First-principles data

When a nearest-neighbor V<sub>Si</sub>–C<sub>Si</sub> pair in diamond cubic Si (charge -1, spin 1/2, about Cs symmetry, nucleus: Si with 4 Si at 2.36 Å, 3.8 Å from the atom with the most spin) is calculated with PBEsol on HSE06 geometries (remark: the isotropic part lacks core polarization), the isotropic ²⁹Si hyperfine coupling a is -19.8 MHz and the axial ²⁹Si hyperfine coupling b (A∥ = a + 2b) is -4.29 MHz.